Relaxed structures from a DFT study of interstitial O near the interface of amorphous SiO2 on monolayer MoS2

They can include metastable forms and reference structures, such as a clean host or a free molecule. Learned potentials proposed many of the starting structures, and made any amorphous part.

A periodic cell (H8Mo16O87S32Si41), relaxed in r2SCAN+rVV10:
184
Lattice="12.6898 0 0 0 10.9897 0 0 0 22.2049" pbc="T T T"
S 2.123 2.738 1.498
S 5.303 2.732 1.497
S 8.475 2.726 1.5
S 11.645 2.729 1.499
S 0.543 5.478 1.508
S 3.713 5.475 1.508
S 6.893 5.476 1.505
S 10.069 5.469 1.514
S 2.138 8.215 1.541
S 5.302 8.221 1.51
S 8.475 8.232 1.512
S 11.643 8.218 1.506
S 0.536 10.972 1.503
S 3.708 10.972 1.495
S 6.883 10.97 1.502
S 10.056 10.965 1.5
Mo 3.712 1.819 3.047
Mo 0.542 1.814 3.057
Mo 6.887 1.813 3.056
Mo 10.059 1.809 3.056
Mo 2.129 4.561 3.067
Mo 5.301 4.559 3.059
Mo 8.478 4.553 3.062
Mo 11.649 4.559 3.062
Mo 0.537 7.304 3.07
Mo 3.721 7.298 3.072
Mo 6.896 7.307 3.063
Mo 10.057 7.306 3.063
Mo 2.125 10.065 3.063
Mo 5.295 10.062 3.058
Mo 8.468 10.054 3.063
Mo 11.643 10.054 3.06
S 3.705 0.001 4.602
S 2.13 2.725 4.615
S 5.298 2.727 4.613
S 8.475 2.721 4.619
S 11.645 2.729 4.602
S 0.538 5.473 4.629
S 3.719 5.467 4.625
S 6.891 5.471 4.616
S 10.057 5.47 4.615
S 2.13 8.228 4.624
S 5.308 8.222 4.609
S 8.473 8.223 4.626
S 11.641 8.224 4.622
S 0.536 10.977 4.621
S 6.88 10.976 4.617
S 10.052 10.965 4.606
H 4.743 9.121 6.72
H 11.447 6.576 6.918
O 10.639 1.394 7.224
O 4.688 9.925 7.25
H 10.659 0.466 7.485
O 0.309 2.722 7.685
O 10.707 3.975 7.679
O 10.838 6.635 7.663
H 10.317 8.35 7.722
O 9.839 9.194 7.819
O 7.293 9.792 7.896
Si 11.401 2.562 8.026
O 2.845 2.3 8.178
Si 5.795 10.145 8.396
Si 10.712 5.303 8.605
Si 8.51 9.128 8.734
O 5.705 0.711 8.837
Si 1.357 2.396 8.891
O 8.119 7.635 9.199
O 9.287 5.34 9.35
O 0.841 0.967 9.521
O 3.351 1.866 9.508
O 11.333 2.309 9.649
O 5.737 3.181 9.627
O 11.972 5.267 9.617
O 6.57 5.584 9.622
O 5.529 9.193 9.671
Si 4.979 1.782 9.769
Si 8.034 6.206 9.905
O 1.238 3.538 10.054
O 8.712 9.975 10.094
O 4.049 5.064 10.325
Si 12.162 1.114 10.387
Si 5.581 4.584 10.416
O 1.684 6.101 10.371
O 11.212 10.794 10.397
Si 0.568 4.933 10.534
O 3.791 7.609 10.774
Si 4.656 8.928 10.986
Si 9.716 10.777 11.037
Si 3.143 6.178 11.058
O 9.164 1.314 11.161
O 4.873 1.42 11.336
O 3.626 10.146 11.259
O 8.136 6.138 11.521
O 12.601 1.478 11.905
O 5.886 4.465 12.011
O 10.612 6.111 11.985
O 0.186 4.984 12.132
Si 3.914 0.444 12.203
O 9.306 3.736 12.195
O 5.687 8.815 12.24
Si 8.737 2.235 12.422
Si 9.24 5.356 12.396
O 7.125 2.283 12.517
O 0.901 10.075 12.464
O 9.766 10.133 12.53
O 2.52 1.162 12.573
O 3.071 5.93 12.668
O 12.68 7.606 12.731
Si 0.992 0.677 12.804
Si 11.982 6.152 12.843
Si 6.16 3.388 13.182
Si 0.817 8.79 13.444
Si 5.922 9.779 13.529
O 7.371 10.47 13.534
O 4.758 10.916 13.489
O 9.218 1.393 13.746
O 2.322 8.233 13.736
O 4.799 2.787 13.835
Si 8.941 10.767 13.789
O 8.996 5.598 13.962
Si 2.831 6.722 14.057
O 0.599 0.905 14.35
O 6.959 4.025 14.447
O 11.55 5.961 14.401
O 0.147 9.331 14.835
O 4.223 6.77 14.904
O 5.812 8.891 14.859
O 1.666 6.02 14.962
Si 10.07 6.043 15.076
O 9.433 10.109 15.16
Si 4.199 2.888 15.343
O 2.969 3.904 15.341
O 9.519 7.492 15.521
Si 0.382 10.791 15.517
O 3.688 1.442 15.828
Si 4.963 7.897 15.798
Si 6.897 3.731 16.038
Si 1.901 4.857 16.071
Si 9.354 8.919 16.245
O 10.094 5.016 16.323
O 11.859 0.308 16.418
O 7.747 2.399 16.447
O 5.331 3.458 16.369
O 1.719 10.745 16.422
O 0.626 3.943 16.521
O 3.844 8.757 16.596
O 7.538 4.949 16.902
O 6.011 7.323 16.912
Si 2.762 0.841 17.005
O 7.947 9.091 17.057
O 10.619 8.994 17.226
O 2.489 5.516 17.439
O 9.709 1.08 17.618
Si 9.044 4.925 17.552
Si 11.286 0.842 17.827
O 1.978 2.033 17.76
Si 8.514 2.123 17.863
Si 0.711 3.049 17.897
Si 6.776 8.357 17.929
O 3.706 0.04 18.04
Si 3.972 9.432 18.069
O 12.057 2.218 18.207
O 9.166 3.531 18.361
O 9.381 6.161 18.508
O 5.553 9.288 18.507
O 0.085 8.456 18.633
Si 11.287 9.101 18.689
H 6.924 0.864 18.851
O 7.487 1.627 19.008
Si 2.172 5.269 19.03
O 2.84 8.747 18.992
O 11.463 10.698 18.983
O 1.059 4.072 19.103
O 7.537 7.782 19.233
H 4.046 4.153 19.543
Si 9.03 7.257 19.644
Si 1.409 8.193 19.552
O 1.578 6.593 19.716
O 10.229 8.361 19.688
O 3.526 4.904 19.837
O 1.039 8.931 20.936
O 8.961 6.619 21.12
H 8.16 6.154 21.379
H 1.626 8.816 21.694

A periodic cell (H8Mo16O87S32Si41), relaxed in r2SCAN+rVV10:
184
Lattice="12.6898 0 0 0 10.9897 0 0 0 22.2049" pbc="T T T"
S 11.787 2.838 1.544
S 10.19 5.606 1.55
S 11.765 8.361 1.547
S 0.683 0.107 1.566
S 3.854 0.115 1.567
S 7.019 0.112 1.559
S 10.194 0.105 1.553
S 2.27 2.851 1.558
S 5.439 2.857 1.566
S 8.613 2.851 1.559
S 0.687 5.61 1.575
S 3.865 5.607 1.561
S 7.025 5.594 1.559
S 2.299 8.365 1.587
S 5.441 8.353 1.563
S 8.614 8.357 1.553
Mo 0.684 1.942 3.116
Mo 3.852 1.943 3.121
Mo 7.028 1.94 3.119
Mo 10.202 1.934 3.112
Mo 2.293 4.678 3.12
Mo 5.44 4.689 3.122
Mo 8.617 4.685 3.113
Mo 11.758 4.676 3.096
Mo 3.864 7.428 3.127
Mo 7.036 7.431 3.105
Mo 10.196 7.434 3.111
Mo 0.676 7.474 3.104
Mo 2.275 10.194 3.131
Mo 5.439 10.188 3.123
Mo 8.605 10.18 3.111
Mo 11.777 10.181 3.115
S 0.661 5.622 4.576
S 0.675 0.114 4.68
S 3.857 0.121 4.683
S 7.026 0.11 4.678
S 10.182 0.099 4.658
S 2.266 2.856 4.684
S 5.443 2.856 4.68
S 8.619 2.852 4.675
S 11.787 2.864 4.653
S 3.859 5.6 4.689
S 7.034 5.603 4.671
S 10.195 5.6 4.669
S 5.459 8.341 4.659
S 8.609 8.347 4.668
S 2.268 8.355 4.682
S 11.777 8.354 4.676
O 0.622 5.67 6.062
H 4.75 8.694 7.003
O 11.232 1.305 7.136
H 11.92 6.503 7.148
O 4.635 9.567 7.39
H 10.896 0.486 7.516
O 11.022 3.899 7.686
H 10.322 8.286 7.694
O 9.769 9.088 7.725
O 11.16 6.574 7.754
O 0.706 2.688 7.932
O 7.257 9.807 7.984
Si 11.766 2.517 8.06
Si 5.728 10.068 8.47
Si 10.915 5.221 8.629
O 5.392 0.636 8.719
Si 8.491 9.04 8.716
O 3.177 2.095 8.866
O 8.084 7.529 9.111
Si 1.624 2.292 9.22
O 9.418 5.287 9.236
O 5.578 3.113 9.437
Si 4.642 1.81 9.517
O 6.697 5.381 9.486
O 11.463 2.194 9.638
O 1.001 0.875 9.785
O 12.057 5.07 9.768
Si 8.118 6.081 9.795
O 5.613 9.26 9.864
O 8.806 9.801 10.104
O 4.127 5.115 10.247
Si 5.609 4.487 10.278
O 1.394 3.426 10.377
O 1.711 6.025 10.441
O 11.267 10.701 10.424
Si 12.215 1.023 10.47
Si 0.65 4.831 10.708
O 3.745 7.628 10.69
Si 3.2 6.168 11.035
Si 9.762 10.662 11.043
O 9.181 1.196 11.129
O 4.487 1.534 11.107
Si 4.597 8.919 11.056
O 3.543 10.126 11.28
O 8.194 6.041 11.415
O 5.934 4.335 11.868
O 12.498 1.434 12.014
O 10.639 5.948 12.003
Si 3.818 0.487 12.134
O 9.221 3.627 12.182
O 0.257 4.951 12.297
O 7.05 2.108 12.406
Si 8.675 2.111 12.369
Si 9.225 5.251 12.367
O 5.503 8.711 12.39
O 0.819 10.045 12.514
O 9.781 10.049 12.55
O 3.199 5.933 12.65
O 2.434 1.121 12.663
O 12.612 7.573 12.753
Si 0.911 0.637 12.892
Si 11.965 6.099 12.912
Si 6.128 3.267 13.058
O 4.833 0.061 13.33
Si 0.771 8.74 13.464
O 7.36 10.3 13.527
Si 5.837 9.793 13.557
O 9.131 1.302 13.72
O 4.727 2.752 13.703
O 2.293 8.199 13.694
Si 8.913 10.67 13.785
O 8.948 5.551 13.922
Si 2.848 6.707 14.027
O 6.945 3.875 14.33
O 0.526 0.846 14.438
O 11.483 5.973 14.46
O 1.662 5.981 14.89
O 4.205 6.799 14.922
O 0.132 9.245 14.883
O 5.588 9.082 14.976
Si 9.976 6.014 15.075
Si 4.13 2.818 15.214
O 2.887 3.816 15.22
O 9.416 10.061 15.176
O 9.381 7.447 15.533
Si 0.343 10.7 15.577
O 3.629 1.371 15.724
Si 6.837 3.643 15.931
Si 4.872 7.935 15.857
Si 1.864 4.794 15.982
O 5.263 3.391 16.234
O 9.995 4.981 16.318
Si 9.299 8.879 16.267
O 7.674 2.323 16.395
O 11.815 0.187 16.482
O 0.57 3.914 16.455
O 1.694 10.678 16.459
O 3.715 8.652 16.736
O 7.436 4.884 16.795
O 5.985 7.366 16.91
Si 2.738 0.816 16.954
O 7.91 9.117 17.095
O 10.573 8.9 17.241
O 2.498 5.422 17.343
Si 8.911 4.884 17.516
O 9.667 1.079 17.592
O 1.954 2.028 17.677
Si 11.227 0.801 17.847
Si 8.426 2.07 17.823
Si 0.672 3.022 17.834
O 3.706 0.062 18.002
Si 6.728 8.386 17.955
Si 3.909 9.448 18.138
O 12.037 2.169 18.183
O 9.019 3.497 18.339
O 9.212 6.119 18.487
O 5.5 9.306 18.541
O 0.041 8.471 18.677
Si 11.218 9.059 18.711
H 6.823 0.784 18.754
O 7.4 1.527 18.947
Si 2.166 5.228 18.935
O 1.027 4.055 19.031
O 11.336 10.661 19.018
O 2.774 8.874 19.135
O 7.469 7.803 19.268
H 4.017 4.093 19.475
O 1.602 6.58 19.582
Si 8.943 7.213 19.649
Si 1.364 8.176 19.584
O 10.175 8.28 19.697
O 3.507 4.855 19.759
O 0.942 8.74 21.034
O 8.883 6.563 21.122
H 8.084 6.099 21.387
H 1.589 8.701 21.749

A periodic cell (H8Mo16O87S32Si41, charge -2), relaxed in r2SCAN+rVV10:
184
Lattice="12.6898 0 0 0 10.9897 0 0 0 22.2049" pbc="T T T"
S 0.595 5.731 1.38
S 0.587 0.237 1.5
S 3.749 0.228 1.496
S 6.923 0.211 1.493
S 10.104 0.21 1.489
S 2.169 2.998 1.515
S 5.343 2.97 1.498
S 8.509 2.96 1.489
S 11.691 2.995 1.51
S 3.734 5.695 1.514
S 6.92 5.712 1.486
S 10.13 5.699 1.537
S 11.69 8.45 1.511
S 2.163 8.458 1.548
S 5.333 8.455 1.499
S 8.522 8.459 1.495
Mo 6.927 2.045 3.048
Mo 10.075 2.041 3.044
Mo 6.935 7.537 3.045
Mo 5.334 10.297 3.05
Mo 0.587 2.061 3.055
Mo 3.776 2.051 3.059
Mo 5.364 4.79 3.06
Mo 8.48 4.779 3.052
Mo 2.071 4.857 3.074
Mo 11.805 4.867 3.069
Mo 0.573 7.452 3.067
Mo 3.756 7.533 3.06
Mo 10.1 7.55 3.063
Mo 2.168 10.328 3.068
Mo 8.511 10.285 3.05
Mo 11.699 10.308 3.053
S 0.58 0.239 4.619
S 3.76 0.23 4.623
S 6.923 0.215 4.608
S 10.098 0.212 4.594
S 2.174 2.978 4.619
S 5.351 2.963 4.614
S 8.511 2.956 4.606
S 11.682 2.98 4.6
S 3.752 5.702 4.618
S 6.932 5.718 4.624
S 10.098 5.697 4.604
S 2.161 8.463 4.614
S 5.345 8.452 4.585
S 8.509 8.455 4.607
S 11.691 8.467 4.618
S 0.567 5.747 4.694
O 0.515 5.837 6.207
H 10.967 1.044 6.491
H 4.852 8.944 6.656
H 11.928 6.452 7.092
O 11.126 1.193 7.431
O 4.615 9.32 7.517
H 10.265 8.082 7.618
O 9.692 8.873 7.638
O 10.998 3.889 7.743
O 11.177 6.564 7.74
O 0.689 2.66 7.934
O 7.244 9.761 7.978
Si 11.744 2.507 8.097
Si 5.717 9.997 8.462
Si 10.929 5.242 8.631
O 5.363 0.579 8.655
Si 8.482 8.969 8.673
O 3.189 2.096 8.851
Si 1.633 2.287 9.2
O 7.987 7.516 9.207
O 9.444 5.324 9.284
Si 4.641 1.738 9.487
O 5.612 3.02 9.482
O 6.717 5.295 9.53
O 11.521 2.236 9.712
O 1.046 0.875 9.815
O 12.082 5.108 9.775
Si 8.111 6.057 9.834
O 5.638 9.328 9.939
O 8.879 9.774 10.024
Si 5.632 4.398 10.309
O 4.138 5 10.297
O 1.427 3.435 10.354
Si 12.254 1.024 10.486
O 1.754 6.025 10.468
O 11.324 10.695 10.455
Si 0.677 4.832 10.688
O 3.878 7.525 10.705
Si 9.796 10.627 10.992
O 9.192 1.154 11.113
O 4.471 1.408 11.071
Si 3.248 6.102 11.057
Si 4.645 8.859 11.092
O 3.521 9.994 11.374
O 8.188 5.995 11.462
O 5.962 4.262 11.905
O 12.543 1.406 12.045
O 10.647 5.899 12.021
Si 3.828 0.397 12.142
O 9.23 3.576 12.197
O 0.287 4.925 12.287
O 7.076 2.034 12.431
Si 8.701 2.051 12.363
Si 9.235 5.2 12.385
O 5.555 8.65 12.429
O 0.836 9.996 12.546
O 9.781 9.989 12.499
O 2.468 1.054 12.706
O 3.219 5.878 12.679
O 12.615 7.534 12.774
Si 0.936 0.59 12.916
Si 11.984 6.05 12.911
Si 6.165 3.196 13.09
O 4.879 0.019 13.327
Si 0.785 8.689 13.488
Si 5.873 9.749 13.579
O 7.397 10.249 13.571
O 9.182 1.239 13.706
O 4.763 2.692 13.739
O 2.301 8.134 13.727
Si 8.961 10.606 13.763
O 8.979 5.494 13.947
Si 2.879 6.65 14.057
O 6.997 3.793 14.358
O 0.551 0.794 14.465
O 11.523 5.904 14.464
O 4.253 6.755 14.925
O 0.151 9.193 14.91
O 1.722 5.923 14.959
O 5.598 9.059 15.004
Si 10.021 5.948 15.089
O 9.501 9.988 15.14
Si 4.178 2.757 15.256
O 2.932 3.751 15.271
O 9.446 7.386 15.554
Si 0.387 10.646 15.604
O 3.688 1.309 15.77
Si 4.914 7.883 15.873
Si 6.888 3.578 15.963
Si 1.931 4.737 16.053
O 5.315 3.337 16.26
O 10.048 4.9 16.317
Si 9.349 8.835 16.26
O 7.713 2.254 16.437
O 11.884 0.146 16.53
O 0.628 3.868 16.521
O 1.758 10.603 16.45
O 7.497 4.823 16.808
O 3.752 8.568 16.767
O 6.048 7.313 16.899
Si 2.784 0.74 16.986
O 7.94 9.089 17.046
O 10.598 8.88 17.259
O 2.579 5.345 17.415
Si 8.973 4.825 17.53
O 9.722 1.025 17.61
O 1.974 1.935 17.702
Si 11.278 0.75 17.893
Si 8.479 2.011 17.861
Si 0.725 2.959 17.893
Si 6.794 8.337 17.945
O 3.742 10.964 18.032
O 12.075 2.125 18.232
Si 3.954 9.362 18.171
O 9.087 3.44 18.352
O 9.298 6.079 18.459
O 5.553 9.233 18.542
O 0.102 8.439 18.615
Si 11.274 9.005 18.723
H 6.822 0.792 18.816
O 7.481 1.465 19
Si 2.212 5.174 19.005
O 1.091 3.982 19.09
O 11.382 10.605 19.052
O 7.568 7.771 19.232
O 2.824 8.775 19.16
O 1.57 6.522 19.595
Si 1.38 8.127 19.593
Si 9.011 7.138 19.659
O 10.26 8.198 19.708
O 3.584 4.787 19.756
H 3.633 4.843 20.715
O 0.9 8.736 20.989
O 8.774 6.415 21.053
H 9.452 6.244 21.727
H 1.432 8.649 21.801

A periodic cell (H8Mo16O87S32Si41, charge -1, net moment 1 μB), relaxed in r2SCAN+rVV10:
184
Lattice="12.6898 0 0 0 10.9897 0 0 0 22.2049" pbc="T T T"
S 3.968 5.441 1.498
S 2.375 2.713 1.562
S 5.548 2.7 1.551
S 8.722 2.713 1.553
S 11.9 2.712 1.559
S 0.793 5.463 1.564
S 7.138 5.451 1.553
S 10.317 5.458 1.565
S 2.38 8.204 1.587
S 5.548 8.203 1.559
S 8.722 8.206 1.571
S 11.891 8.198 1.574
S 0.792 10.947 1.563
S 10.312 10.947 1.56
S 3.961 10.953 1.561
S 7.135 10.955 1.555
Mo 0.784 1.781 3.117
Mo 3.966 1.795 3.111
Mo 7.14 1.793 3.112
Mo 10.308 1.797 3.105
Mo 5.534 4.544 3.103
Mo 8.728 4.541 3.114
Mo 11.89 4.541 3.119
Mo 2.413 4.566 3.118
Mo 3.964 7.232 3.109
Mo 0.789 7.284 3.126
Mo 7.133 7.277 3.108
Mo 10.307 7.285 3.126
Mo 8.714 10.039 3.115
Mo 11.903 10.033 3.122
Mo 2.38 10.052 3.128
Mo 5.552 10.054 3.118
S 2.381 2.713 4.671
S 5.55 2.711 4.671
S 8.723 2.709 4.67
S 11.898 2.713 4.657
S 0.79 5.454 4.688
S 3.974 5.454 4.657
S 7.132 5.451 4.672
S 10.304 5.455 4.675
S 2.388 8.201 4.678
S 5.548 8.194 4.657
S 8.704 8.198 4.665
S 11.896 8.2 4.686
S 10.304 10.948 4.654
S 0.792 10.952 4.688
S 3.966 10.968 4.674
S 7.135 10.959 4.676
O 4.003 5.479 6.141
H 10.93 1.044 6.528
H 11.765 6.708 7.135
H 4.676 8.551 7.071
O 10.974 1.288 7.458
O 4.504 9.411 7.47
H 10.143 8.221 7.635
O 9.587 9.02 7.633
O 10.935 3.995 7.701
O 11.019 6.669 7.743
O 0.582 2.737 7.898
O 7.125 9.828 7.958
Si 11.641 2.594 8.094
Si 5.602 10.069 8.45
O 5.212 0.643 8.579
Si 10.827 5.315 8.634
Si 8.37 9.069 8.676
O 3.077 2.18 8.807
Si 1.529 2.373 9.175
O 7.922 7.59 9.173
O 9.343 5.385 9.262
Si 4.531 1.817 9.437
O 5.513 3.091 9.423
O 6.623 5.376 9.489
O 11.419 2.355 9.706
O 12.009 5.226 9.735
O 0.925 0.968 9.782
Si 8.01 6.132 9.818
O 5.563 9.419 9.934
O 8.755 9.87 10.025
O 1.325 3.53 10.315
Si 5.532 4.469 10.256
O 4.037 5.071 10.251
O 1.673 6.119 10.442
O 11.207 10.799 10.422
Si 12.142 1.123 10.474
Si 0.595 4.93 10.671
O 3.82 7.598 10.656
O 4.373 1.475 11.015
Si 3.174 6.185 11.025
Si 9.687 10.725 10.985
O 9.092 1.252 11.099
Si 4.561 8.938 11.083
O 3.426 10.065 11.346
O 8.092 6.076 11.44
O 5.866 4.335 11.847
O 12.443 1.499 12.027
O 10.551 5.976 11.999
Si 3.733 0.477 12.103
O 9.129 3.665 12.188
O 0.193 5.017 12.26
O 6.976 2.118 12.415
Si 8.6 2.141 12.357
Si 9.136 5.287 12.377
O 5.46 8.732 12.424
O 0.729 10.085 12.511
O 9.685 10.084 12.486
O 3.149 5.972 12.645
O 2.372 1.139 12.656
O 12.512 7.621 12.749
Si 0.842 0.676 12.888
Si 11.886 6.137 12.894
Si 6.061 3.289 13.051
O 4.79 0.114 13.284
Si 0.689 8.777 13.456
Si 5.774 9.844 13.568
O 7.303 10.33 13.564
O 9.082 1.328 13.696
O 4.659 2.785 13.695
O 2.208 8.226 13.676
Si 8.866 10.695 13.756
O 8.884 5.591 13.935
Si 2.793 6.748 14.021
O 6.884 3.913 14.313
O 0.472 0.882 14.438
O 11.43 5.98 14.447
O 1.625 6.017 14.905
O 4.155 6.859 14.905
O 0.066 9.28 14.882
O 5.472 9.176 14.997
Si 9.93 6.036 15.081
O 9.419 10.079 15.127
Si 4.072 2.853 15.21
O 2.809 3.825 15.208
O 9.369 7.477 15.545
Si 0.311 10.731 15.576
O 3.61 1.401 15.737
Si 6.772 3.699 15.917
Si 4.81 7.985 15.863
Si 1.828 4.827 15.994
O 5.197 3.464 16.215
Si 9.272 8.926 16.249
O 9.948 4.993 16.314
O 7.576 2.363 16.392
O 1.687 10.683 16.413
O 11.82 0.235 16.515
O 0.524 3.971 16.482
O 7.39 4.934 16.771
O 3.644 8.65 16.769
Si 2.701 0.832 16.948
O 5.958 7.426 16.877
O 7.868 9.174 17.04
O 10.537 8.969 17.236
O 2.498 5.433 17.347
O 9.644 1.139 17.527
Si 8.857 4.906 17.512
O 1.878 2.027 17.65
Si 8.369 2.073 17.789
Si 0.635 3.058 17.848
Si 11.188 0.861 17.852
Si 6.699 8.449 17.929
O 3.654 0.08 18.008
O 11.984 2.234 18.204
Si 3.861 9.465 18.159
O 8.933 3.511 18.32
O 9.183 6.134 18.48
O 5.449 9.319 18.539
O -0.001 8.565 18.693
Si 11.165 9.127 18.715
O 7.44 1.314 18.866
H 6.493 1.463 18.891
Si 2.144 5.266 18.936
O 1.023 4.077 19.046
O 11.261 10.73 19.031
O 7.461 7.864 19.222
O 2.728 8.906 19.167
O 1.514 6.614 19.54
Si 8.909 7.235 19.63
Si 1.309 8.216 19.602
O 3.525 4.876 19.677
O 10.127 8.33 19.683
H 3.585 4.957 20.634
O 8.808 6.471 21.035
O 0.899 8.734 21.068
H 8.833 6.998 21.844
H 1.516 8.621 21.805

A periodic cell (H8Mo16O87S32Si41, charge +1, net moment 1 μB), relaxed in r2SCAN+rVV10:
184
Lattice="12.6898 0 0 0 10.9897 0 0 0 22.2049" pbc="T T T"
S 0.778 0.126 1.606
S 3.941 0.135 1.613
S 7.1 0.131 1.603
S 10.283 0.122 1.585
S 2.362 2.869 1.597
S 5.522 2.877 1.613
S 8.696 2.868 1.597
S 11.877 2.854 1.577
S 0.78 5.63 1.614
S 3.955 5.631 1.604
S 7.104 5.609 1.601
S 10.271 5.623 1.578
S 2.392 8.388 1.625
S 5.524 8.374 1.605
S 8.696 8.371 1.586
S 11.858 8.381 1.579
Mo 10.29 1.951 3.142
Mo 8.702 4.702 3.146
Mo 11.842 4.694 3.12
Mo 7.119 7.449 3.139
Mo 10.283 7.45 3.135
Mo 0.765 7.496 3.132
Mo 8.693 10.196 3.14
Mo 11.866 10.2 3.145
Mo 0.772 1.964 3.151
Mo 3.938 1.964 3.165
Mo 7.114 1.958 3.159
Mo 2.383 4.696 3.154
Mo 5.525 4.707 3.166
Mo 3.952 7.452 3.171
Mo 2.362 10.213 3.174
Mo 5.523 10.205 3.166
S 0.751 5.642 4.607
S 0.758 0.138 4.711
S 3.944 0.139 4.724
S 7.118 0.126 4.709
S 10.272 0.115 4.678
S 2.35 2.88 4.721
S 5.531 2.874 4.719
S 8.71 2.87 4.704
S 11.872 2.886 4.678
S 3.942 5.619 4.728
S 7.123 5.622 4.705
S 10.286 5.617 4.691
S 2.351 8.373 4.718
S 5.549 8.363 4.701
S 8.7 8.361 4.688
S 11.865 8.37 4.699
O 0.712 5.689 6.087
O 11.188 1.339 7.121
H 11.953 6.577 7.244
O 4.57 9.462 7.411
H 10.85 0.535 7.532
H 4.412 8.515 7.455
O 10.997 3.929 7.665
H 10.265 8.273 7.696
O 9.688 9.059 7.671
O 11.131 6.602 7.758
O 0.674 2.704 7.907
O 7.193 9.792 7.949
Si 11.735 2.547 8.056
Si 5.67 10.049 8.459
O 5.329 0.628 8.616
Si 10.885 5.24 8.632
Si 8.429 9.033 8.694
O 3.14 2.101 8.826
O 8.022 7.527 9.108
Si 1.591 2.3 9.201
O 9.383 5.304 9.213
O 5.553 3.084 9.409
Si 4.604 1.789 9.471
O 6.665 5.358 9.469
O 11.43 2.212 9.624
O 0.96 0.882 9.749
O 12.038 5.083 9.75
Si 8.075 6.077 9.793
O 5.587 9.292 9.877
O 8.77 9.813 10.06
O 4.093 5.074 10.223
Si 5.58 4.456 10.261
O 1.363 3.43 10.356
O 1.694 6.027 10.42
O 11.227 10.711 10.387
Si 12.18 1.028 10.453
O 3.768 7.592 10.632
Si 0.629 4.838 10.698
O 4.455 1.47 11.048
Si 3.189 6.149 11.012
Si 9.724 10.663 11.016
O 9.145 1.196 11.107
Si 4.571 8.897 11.061
O 3.487 10.076 11.286
O 8.16 6.029 11.409
O 5.905 4.311 11.847
O 12.469 1.431 11.994
O 10.606 5.928 11.993
Si 3.78 0.455 12.108
O 9.182 3.616 12.172
O 0.234 4.954 12.281
O 7.017 2.089 12.4
Si 8.641 2.098 12.359
Si 9.191 5.238 12.365
O 5.474 8.687 12.391
O 0.776 10.039 12.493
O 9.742 10.035 12.515
O 2.402 1.11 12.628
O 3.187 5.934 12.626
O 12.568 7.569 12.739
Si 0.879 0.63 12.873
Si 11.931 6.092 12.904
Si 6.098 3.252 13.048
O 4.807 0.05 13.299
Si 0.735 8.734 13.445
O 7.332 10.28 13.52
Si 5.806 9.783 13.55
O 9.107 1.283 13.701
O 4.694 2.74 13.684
O 2.258 8.192 13.663
Si 8.887 10.651 13.765
O 8.919 5.54 13.919
Si 2.82 6.705 14.003
O 6.913 3.87 14.316
O 0.504 0.84 14.421
O 11.454 5.957 14.452
O 1.63 5.971 14.856
O 4.17 6.799 14.907
O 0.105 9.239 14.867
O 5.542 9.089 14.974
Si 9.95 5.999 15.073
Si 4.098 2.81 15.197
O 2.853 3.806 15.198
O 9.403 10.039 15.152
O 9.359 7.431 15.534
Si 0.317 10.694 15.56
O 3.602 1.362 15.71
Si 4.835 7.93 15.848
Si 6.803 3.64 15.918
Si 1.83 4.788 15.951
O 5.227 3.391 16.218
O 9.968 4.969 16.32
Si 9.279 8.869 16.254
O 7.636 2.317 16.381
O 0.537 3.91 16.433
O 1.666 10.67 16.446
O 11.79 0.18 16.468
O 3.677 8.637 16.737
O 7.405 4.878 16.788
Si 2.708 0.81 16.938
O 5.956 7.364 16.895
O 7.89 9.112 17.082
O 10.551 8.889 17.238
O 2.463 5.425 17.311
Si 8.879 4.87 17.512
O 9.638 1.074 17.569
O 1.923 2.024 17.659
Si 11.197 0.8 17.826
Si 8.39 2.056 17.804
Si 0.641 3.019 17.811
Si 6.702 8.384 17.935
O 3.675 0.058 17.991
Si 3.883 9.446 18.127
O 12.007 2.168 18.168
O 8.977 3.482 18.336
O 9.181 6.094 18.502
O 5.475 9.305 18.527
H 6.763 0.783 18.7
O 0.004 8.468 18.722
Si 11.183 9.062 18.709
O 7.369 1.495 18.927
Si 2.139 5.224 18.901
O 0.999 4.055 19.009
O 11.302 10.665 19.007
O 2.754 8.877 19.141
H 4.055 4.168 19.328
O 7.439 7.797 19.252
O 1.58 6.57 19.572
Si 8.913 7.212 19.636
Si 1.35 8.167 19.585
O 3.49 4.843 19.712
O 10.136 8.287 19.699
O 8.843 6.581 21.129
O 0.986 8.707 21.072
H 8.11 5.981 21.295
H 1.736 8.852 21.657
